Calculated properties

CdZn3S3Se [R3m], uniaxially strained by -0.5% along [0001]
functional: DFT-PBEsol
lowest q = 0 optical phonon frequency ν_opt (minus sign if imaginary): 60.29 cm^-1
direction-averaged optical dielectric constant: 6.504
long-wavelength index of refraction (isotropic average): 2.550

HfSO5 [Pnma]
functional: DFT-PBE
lowest q = 0 optical phonon frequency ν_opt (minus sign if imaginary): -37.83 cm^-1

SnSiGe2 [Pmm2], at 2 GPa
functional: GFN1-xTB (tight binding)
lowest q = 0 optical phonon frequency ν_opt (minus sign if imaginary): 30.77 cm^-1

gallium(II) sulfide (GaS), atomically thin sheet, in-plane strain: -3%, biaxial
functional: CHGNet 0.3.0 (machine-learned potential)
lowest q = 0 optical phonon frequency ν_opt (minus sign if imaginary): 13.31 cm^-1

Hf5SiN8 [I-4]
functional: DFT (LDA)
lowest q = 0 optical phonon frequency ν_opt (minus sign if imaginary): -58.41 cm^-1
direction-averaged optical dielectric constant: 8.236
long-wavelength index of refraction (isotropic average): 2.870

Bi2RuAlO6 [R-3]
functional: MACE-MPA-0 (machine-learned potential)
lowest q = 0 optical phonon frequency ν_opt (minus sign if imaginary): 87.14 cm^-1

SnGeSi2O8 [P2/m], uniaxially strained by +3% along [010]
functional: DFT-PBE
lowest q = 0 optical phonon frequency ν_opt (minus sign if imaginary): 144.8 cm^-1
direction-averaged optical dielectric constant: 4.173
long-wavelength index of refraction (isotropic average): 2.043

cadmium chloride (CdCl2) [R-3m]
functional: r2SCAN+D3(BJ)
lowest q = 0 optical phonon frequency ν_opt (minus sign if imaginary): 134.6 cm^-1
direction-averaged optical dielectric constant: 3.261
long-wavelength index of refraction (isotropic average): 1.806
refractive index difference ne − no: -0.150
measured: refractive index = 1.714 (at 589 nm, least principal value)

MgZnO2 [R-3m], -1.2% uniaxial strain along [0001]
functional: DFT-PBE
lowest q = 0 optical phonon frequency ν_opt (minus sign if imaginary): 157.8 cm^-1
direction-averaged optical dielectric constant: 4.053

Si [C2/m]
functional: DFT-r2SCAN
lowest q = 0 optical phonon frequency ν_opt (minus sign if imaginary): 96.83 cm^-1

CdZnTe2 [P-4m2]
functional: CHGNet 0.3.0 (machine-learned potential)
lowest q = 0 optical phonon frequency ν_opt (minus sign if imaginary): 25.25 cm^-1

hafnium silicon telluride (HfSiTe) [P4/nmm]
functional: PBE+D3(BJ)
lowest q = 0 optical phonon frequency ν_opt (minus sign if imaginary): 72.01 cm^-1

γ-MoC [P-6m2], +0.75% shear strain between [1-100] and [11-20]
functional: PET-OMAD-S (machine-learned potential)
lowest q = 0 optical phonon frequency ν_opt (minus sign if imaginary): 578.6 cm^-1

ordered InP0.75As0.25 [Cm]
functional: DFT-PBEsol
lowest q = 0 optical phonon frequency ν_opt (minus sign if imaginary): 46.88 cm^-1

BiGaAsSb [R3m]
functional: MACE-MPA-0 (machine-learned potential)
lowest q = 0 optical phonon frequency ν_opt (minus sign if imaginary): 42.83 cm^-1

ZnHgSSe [R3m], using the CdHgSSe cell parameters
functional: DFT-PBEsol
lowest q = 0 optical phonon frequency ν_opt (minus sign if imaginary): 38.91 cm^-1